Simulation summary

[r²SCAN on PBEsol geometries] amorphous Ti72B18N10, melt-quenched (remark: a learned potential made the glass): rough share of the projected density of states at the Fermi level (on Ti) = 97 %, rough share of the projected density of states at the Fermi level (on B) = 2 %, rough share of the projected density of states at the Fermi level (on N) = 1 %
[r²SCAN on PBEsol geometries] CoSi2 [Fm-3m, No. 225], Pd randomly substituted for Co, 12.1 defects per 100 lattice sites, i.e. 36% of the Co sublattice: rough share of the projected density of states at the Fermi level (on Co) = 50 %, rough share of the projected density of states at the Fermi level (on Si) = 32 %, rough share of the projected density of states at the Fermi level (on Pd) = 17 %
[r²SCAN on PBEsol geometries] ScAl3 [Pm-3m, No. 221], Si randomly substituted for Al, 2.9 defects per 100 lattice sites, i.e. 4% of the Al sublattice: rough share of the projected density of states at the Fermi level (on Sc) = 69 %, rough share of the projected density of states at the Fermi level (on Al) = 28 %, rough share of the projected density of states at the Fermi level (on Si) = 2 %
[r²SCAN on PBEsol geometries] Ru [P63/mmc, No. 194], Nb randomly substituted for Ru, 3.1 defects per 100 lattice sites: rough share of the projected density of states at the Fermi level (on Ru) = 98 %, rough share of the projected density of states at the Fermi level (on Nb) = 2 %
[r²SCAN on PBEsol geometries] ZrN [Fm-3m], randomly placed Ta atoms on Zr sites, 2.9 per 100 lattice sites, or 6% of the Zr sites: rough share of the projected density of states at the Fermi level (on Zr) = 75 %, rough share of the projected density of states at the Fermi level (on N) = 17 %, rough share of the projected density of states at the Fermi level (on Ta) = 8 %
[r²SCAN on PBEsol geometries] NiSi2 [Fm-3m, No. 225], Al randomly substituted for Si, 2.9 defects per 100 lattice sites, i.e. 4% of the Si sublattice: rough share of the projected density of states at the Fermi level (on Ni) = 66 %, rough share of the projected density of states at the Fermi level (on Si) = 34 %, rough share of the projected density of states at the Fermi level (on Al) = 1 %